{"formula": "the reaction Mo(C6H6)* + O* → Mo(cyclo[CCHCHCHCHCH])* + OH* on Mo(321)", "xc": "r²SCAN+rVV10//rev-vdW-DF2", "remark": "the same calculation in rev-vdW-DF2 missed its lab check; the barrier may be far too high, as the path may not begin at the reactant's lowest pose", "activation energy relative to the separately adsorbed reactants [eV]": 1.67}
{"formula": "surface step CH3OH* + F* → CH3O* + HF* on the (0001) face of ruthenium", "xc": "rev-vdW-DF2", "remark": "this method missed its lab check; a lower minimum lies just before the saddle", "activation energy relative to the separately adsorbed reactants [eV]": 0.19}
{"formula": "step Si3H8* + Cl* → SiH3SiH2SiH2* + HCl* on the Si-terminated (111) facet of the C54 phase of TiSi2", "xc": "optB88-vdW//rev-vdW-DF2", "remark": "the same calculation in rev-vdW-DF2 missed its lab check", "activation energy relative to the separately adsorbed reactants [eV]": 1.21}
{"formula": "Langmuir–Hinshelwood reaction between Mo(NH)I3* and H* giving Mo(NH)I2* and HI* on Mo/N-terminated beta-Mo2N(001)", "xc": "rev-vdW-DF2", "remark": "this method missed its lab check; the program warned about an electronic state; close to its periodic image, so may depend on the cell's size; only an estimate, as no saddle converged", "activation energy relative to the separately adsorbed reactants [eV]": 2.48}
{"formula": "cyclo[CCCH2CHCCHCH2CH]* + O* → cyclo[CCCH2CHCCCH2CH]* + OH* on Ir(111)", "xc": "RPBE//rev-vdW-DF2", "remark": "a much lower path may exist", "activation energy relative to the separately adsorbed reactants [eV]": 1.46}
{"formula": "surface step CH3CH(CH3)NC(CH3)NC(CH2)CH3* + O* → CH3CH(CH3)NC(CH3)NC(CH2)CH2* + OH* on the (111) face of copper", "xc": "rev-vdW-DF2", "remark": "this method missed its lab check", "activation energy relative to the separately adsorbed reactants [eV]": 0.38}
{"formula": "Langmuir–Hinshelwood step Si2H6* + I* → SiH3SiH2* + HI* on the Si-terminated (10-11) plane of hexagonal-phase MoSi2", "xc": "optB88-vdW//rev-vdW-DF2", "remark": "the same calculation in rev-vdW-DF2 missed its lab check; the surface itself rearranges", "activation energy relative to the separately adsorbed reactants [eV]": 1.58}
{"formula": "Al(CH3)3Cl(a) + WCl5(a) → Al(CH3)2Cl(a) + W(CH3)Cl5(a) on a W(110) surface", "xc": "rev-vdW-DF2", "remark": "this method missed its lab check; a bond is so stretched that an adsorbate may be little more than its pieces; the path may not begin at the reactant's pose; only an estimate, as no saddle converged; the top lies below the separated reactants or products", "activation energy relative to the separately adsorbed reactants [eV]": 1.89}
{"formula": "formation of cyclo[C(CHCH3)CHCHCHCH]* and OH* from adsorbed ethylcyclopentadienyl and O* on Rh(211)", "xc": "RPBE//rev-vdW-DF2", "activation energy relative to the separately adsorbed reactants [eV]": 1.38}
{"formula": "reaction AlCl3* + CoCl2* → AlCl4* + CoCl* on the Al/Co-terminated CoAl(110) surface", "xc": "r²SCAN+rVV10//rev-vdW-DF2", "remark": "the same calculation in rev-vdW-DF2 missed its lab check; the energy of spin polarization is rev-vdW-DF2's; may be too high, as its change with spin is borrowed; only an estimate, as no saddle converged; the slab's lower magnetic state isn't used", "activation energy relative to the separately adsorbed reactants [eV]": 1.16}
{"formula": "the reaction RuF5* + AlH3* → AlH3F* + RuF4* on Al-terminated RuAl(100)", "xc": "rev-vdW-DF2", "remark": "this method missed its lab check", "activation energy relative to the separately adsorbed reactants [eV]": 0.80}
{"formula": "elementary step SiF* + H* → HF* + Si* on CoSi(100) with mixed Co/Si termination", "xc": "rev-vdW-DF2", "remark": "this method missed its lab check", "activation energy relative to the separately adsorbed reactants [eV]": 1.51}
{"formula": "surface step CH2CO* + O* → CHCO* + OH* on the (111) face of nickel", "xc": "optB88-vdW//rev-vdW-DF2", "remark": "the same calculation in rev-vdW-DF2 missed its lab check", "activation energy relative to the separately adsorbed reactants [eV]": 1.10}